First-principles data

According to DFT (r2SCAN), interstitial N at the coincidence interface of Si-terminated NiSi2(111) with Ta-terminated WC-type TaN(0001) (one solute atom per 0.88 nm², matched at 7:12 surface cells, rotated by 10.9°, TaN strained by -1% and -1%) (remark: not checked against measurements; an idealized interface, with no sites tried inside the TaN) has a segregation energy from an interstitial site in bulk NiSi2 (negative if bound) (most stable site) of -2.32 eV.